First-principles data

r²SCAN + T-matrix predicts that La on Si's site in 4H-SiC (P63mc) (4H polytype, quasi-cubic (k) Si site, neutral, 1 unpaired electron) (remark: not checked against measurements; leaves out scattering by the defect's spin or reorientation) has a lowest-lying phonon scattering resonance frequency, phase-shift derived, sharp or broad of 2.4 THz.